DFT results

Hf (P6_3/mmc), silicon diffusing by the vacancy mechanism, Hf-site substitutional–vacancy pair, vacancy also on the Hf site
functional: r2SCAN meta-GGA
local magnetic moment on Si in the transition state: 0 Bohr magnetons
defect relaxation volume in the saddle-point configuration: -13.8 Å³
closest Si-Hf contact in the saddle-point configuration: 2.70 Å